Simulation summary

Task: estimate the PBEsol result for a Pb<sub>2</sub>O<sub>3</sub>(11-20) slab (space group R-3) (8.6 Å thin film).
Answer: electron affinity 4.87 eV

Task: estimate the TM result for a CdCaBaAs<sub>2</sub>(100) slab (space group Cmc2<sub>1</sub>) (4.4 Å thin film).
Answer: electron affinity 1.82 eV

Task: estimate the r2SCAN result for Si substituting for Bi in a sheet of SrBiSe2F (1 in 4) (remark: doubtful).
Answer: electron affinity 4.55 eV

Task: estimate the HSE06 result for a Co dopant on a Cr site (Co<sub>Cr</sub>) in a sheet of CrPS<sub>3</sub>Te (1 in every 6 substituted).
Answer: electron affinity 4.64 eV

Q: What does r2SCAN give for the (100) surface of RaBe2P2 (space group I4/mmm) (9.4 Å film)?
A: The electron affinity is 3.46 eV.

Task: estimate the rVV10 result for a free-standing 2D crystal of Bi<sub>2</sub>STeI<sub>2</sub> (space group Pm) (1-layer-thick film) (remark: doubtful).
Answer: electron affinity 4.86 eV

Q: What does HSE06 give for an In<sub>2</sub>PSb(110) slab (space group I-42d) (4.4 Å thin film)?
A: The electron affinity is 3.38 eV.

Q: What does r2SCAN+SOC give for an orthorhombic AgNbSe3(100) slab (space group Cmcm, #63) (film 3.5 angstroms in thickness)?
A: The electron affinity is 5.04 eV.

Task: estimate the optB88-vdW result for a sheet of BiSbSTe2 (space group Cm) (1 layer) (remark: doubtful).
Answer: electron affinity 4.21 eV

Q: What does HSE06 give for an InLaOSe<sub>2</sub>(101) slab (space group P4/nmm) (7.8 Å thin film)?
A: The electron affinity is 2.40 eV.

Task: estimate the HISS result for the (010) surface of CdHg2Zn2Se5 (space group Imm2) (8.3 Å film).
Answer: electron affinity 4.24 eV

Task: estimate the PBEsol result for a CaSrSi(110) slab (space group F-43m) (12.9 Å thin film).
Answer: electron affinity 2.86 eV

Task: estimate the HSE06 result for an Al<sub>3</sub>Ga<sub>2</sub>InP<sub>6</sub>(100) slab (space group C2) (5.9 Å thin film).
Answer: electron affinity 4.87 eV

Q: What does HSEsol give for a free-standing 2D crystal of TlLaI (space group P-3m1) (1-layer-thick film)?
A: The electron affinity is 3.61 eV.

Q: What does BLYP+D3 give for a CuAgS(100) slab (space group Pnma) (15.9 Å thin film)?
A: The electron affinity is 2.62 eV.

Task: estimate the HSE06 result for the (010) surface of PtGeS (space group Pca21) (11.8 Å film).
Answer: electron affinity 4.26 eV